Calculated properties

MnTe₃Zr in P2₁/m, no. 11 by r²SCAN+rVV10 => volume 26.7 Å³/atom
Cs2ZnZrS4 in Fddd by r²SCAN+rVV10 => volume 32.1 Å³/atom